Computed values

crystal  symmetry  system  functional  volume [Å3/atom]
AlGaN2  P3m1  -  DFT (PBEsol)  10.9
Rb2AgBiBr6  Fm-3m, No. 225  ε_[111] = +1%, uniaxial  DFT (PBEsol)  34.8